DFT results

crystal	space group	theory	calculated E_g [eV]	lab value
Hg1 K2 Se4 Sn1	I-42m, tetragonal	HSE06	2.44	Hg1 K2 Se4 Sn1 (tetragonal): band gap = 2.01 eV
Ag1 Au6 In2	P42/mnm, tetragonal	r²SCAN	0.00	-
Th4Fe13Sn5	P4/mbm	HSE06	0.00	-
Ba2 F1 N1	I41/amd, tetragonal	HSE06	1.16	-
O8 Sr1 Ti1 V2	C2/m, monoclinic	HSE06	3.82	-
Ca3 Ga2 Pd3	Cmcm, orthorhombic	r²SCAN	0.00	-
Ba1 In6 O12 Sr2	P-6, hexagonal	HSE06	3.46	-
In1 Se2	C2/m, monoclinic	GW (G₀W₀@r2SCAN)	1.02	-